| formula | symmetry | theory | result |
|---|---|---|---|
| tetragonal Ti-Mo-Pt compound Ti₄MoPt | P4/mmm | PBEsol | D(E) averaged from about 0.4 eV below to about 0.4 eV above EF 1.216 states/eV per atom; ω_max(Γ) of the simulation cell 299.6 cm^-1 |
| monoclinic HfTe₃ (hafnium tritelluride) | P2₁/m | r2SCAN+D3(BJ) | D(E) averaged from about 0.4 eV below to about 0.4 eV above EF 0.294 states/eV per atom |